formula & symmetry & case & functional & remark & result \\
\hline
Ag3RhP2O8 & C2/m, monoclinic & conduction electrons & HSE06 + SOC & - & max. power factor/τ (T = 300 K) 12 ×10¹⁰ W/(m K² s); max. power factor/τ (T = 600 K) 28 ×10¹⁰ W/(m K² s); max. power factor/τ (T = 900 K) 39 ×10¹⁰ W/(m K² s) \\
K2CaZr(C2O4)4·8H2O & I-4, tetragonal & - & r²SCAN and r²SCAN+rVV10 & signs depend on the cell's orientation & linear electrooptic coefficient r13 (electronic only) -0.32 pm/V; linear electrooptic coefficient r51 (electronic only) -0.32 pm/V; linear electrooptic coefficient r41 (electronic only) -0.05 pm/V; linear electrooptic coefficient r63 (electronic only) -0.05 pm/V \\